Computed values

vdW-DF3-opt1 gives MoRh2 (Cmcm) (on the lattice of MoPd2) a calculated band gap of 0.00 eV. When unstrained MoRh2 (ε, hexagonal, P63/mmc) is measured, the band gap is 0 eV (a metal, no gap). DFT (LDA) predicts that SrPtGe₃ (I4mm, no. 107) (on the lattice of SrNiGe3) has a calculated band gap of 0.00 eV. As measured, unstrained SrPtGe3 (BaNiSn3 type, I4mm) has a band gap of 0 eV (a metal, no gap). HISS predicts that V₃C₂N (Immm, no. 71) (+1.5% biaxial strain in the (001) plane, other dimensions held) has a calculated band gap of 0.00 eV. r²SCAN+D4 predicts that ZnGa₂SiAs₄ (I4̄2m, no. 121) (+1% biaxial strain in the (100) plane) has a calculated band gap of 1.11 eV. r²SCAN0 gives LuBiO₄ (P2/c, no. 13) a calculated band gap of 3.05 eV. GW (G0W0@HSE06) gives Cd3HgTe4 (R3m) (+1.5% uniaxial strain along [1-100]) a calculated band gap of 1.00 eV. In experiments on Cd0.75Hg0.25Te (alloy, F-43m), the optical gap is 1.15 eV (film, electrodeposited as x = 0.72, annealed at 300 C with Hg loss, optical absorption). DFT-r2SCAN predicts that SrPbTi₂O₆ (Pmm2, no. 25) (on the lattice of CaPbTi2O6) has a calculated band gap of 2.68 eV. Measurements on Pb0.5Sr0.5TiO3 (alloy) find an optical gap of 3.55 eV (film). HSEsol gives Na₂PdS₂ (Cmc2₁, no. 36) a calculated band gap of 2.03 eV.